With DFT-r2SCAN, we obtain for a neutral K vacancy in TlSe-type KInS2 [I4/mcm] (32-atom cell, from the pure elements) a defect formation energy of 3.75 eV.

Calculations on a neutral P interstitial in HfZr3P4 [P3m1] (32-atom cell) with AM05 yield a density of states within about 0.4 eV of the Fermi energy of 0.420 states/eV per atom.